Compound  Space group  Method  VRH shear modulus G [GPa]  Modulus of elasticity (Hill average) [GPa]  Single-crystal elastic constant C11 [GPa]  Single-crystal elastic constant C12 [GPa]  Single-crystal elastic constant C13 [GPa]  Single-crystal elastic constant C33 [GPa]
Fe4Mn2CoPt  P4/mmm  PET-OMat-S (machine-learned potential)  61.48  165.8  208.1  163.2  164.7  245.8